DFT results

crystal & system & functional & remark & initial-state oxygen 1s core-electron binding energy minus its mean value in the film without defects [eV] & initial-state O 1s core-level shift (CLS) from the same atom's binding energy in the pristine structure [eV] \\
\hline
amorphous In-Ga-Zn oxide (In:Ga:Zn = 3:2:1) & O atom (bonded to 1 In, 1 Ga and 1 Zn; 3.15 Å from the defect) at interstitial H (charge -1; as a hydroxyl; nearest metals Ga at 2.3 Å, In at 2.3 Å, In at 2.6 Å, In at 2.9 Å and Ga at 2.9 Å) & DFT-r2SCAN & not checked against measurements; a learned potential made the glass; it may ionize in a larger cell; metals trap two of the electrons, and in HSE06 such forms are almost never as stable as charge +1; without the cell's charged background, about 0.2 eV higher per unit of positive charge; with the core hole its sign may differ & -0.09 & 0.19 \\